Computed values

When InAlO₃ [R3c] is calculated with DFT-PBE (remark: doubtful), the direction-averaged hole mass mh (harmonic mean) is 2.641 m_e.